Computed values

compound & space group & system & theory & remark & result \\
\hline
monoclinic SrPb$_2$Te$_3$ & C2/m & - & r2SCAN meta-GGA & doubtful & mean electron effective mass 0.17 m_e \\
double perovskite La2NiRuO6 & - & (010) surface, 11.3 Å film & HISS & doubtful: it includes the strain energy of another functional's geometry & surface energy 1.41 J/m2 \\
tetragonal Sc$_4$Rh$_3$Cu & P4/mmm & (110) facet, film thickness 4.5 Å & r²SCAN+SOC & - & theoretical band gap 0.00 eV \\
tetragonal La$_8$Zn & I4/mmm & - & r2SCAN meta-GGA & - & volume 33.8 Å³/atom \\